We ran PET-MAD-S 1.6 (machine-learned potential) on HfTiGe2O8 (Cmm2) and found that its volume is 10.4 A^3/atom.

We ran MACE-MPA-0 (machine-learned potential) on tetragonal Al1 Mo4 Ti5 (P4/mmm) and found that its formation energy from the elements is -0.16 eV atom⁻¹.